Task: estimate the PBEsol on HSE06 geometries result for vanadium incorporated on the zirconium sublattice in baddeleyite (ZrO2) (charge -1, spin 1, about C1 symmetry, nucleus: Zr with 7 O at 2.08 to 2.27 Å, 3.42 Å from the atom with the most spin) (remark: hardly checked against measurements for such a metal; the isotropic part is numerically unsure by about 3 MHz; the isotropic part lacks core polarization).
Answer: a_iso(⁹¹Zr) -3.39 MHz